When a Ga atom (bonded to 4 O at 1.80 to 1.87 Å) (the higher in coupling of 2 such) in a-InGaZnO (In:Ga:Zn = 1:3:2) (defect-free quenched configuration #7) is calculated with r2SCAN meta-GGA (remark: such values missed their lab check; a learned potential made the glass), the quadrupole coupling C_Q of ⁷¹Ga is 17.1 MHz and the field-gradient asymmetry η is 0.72.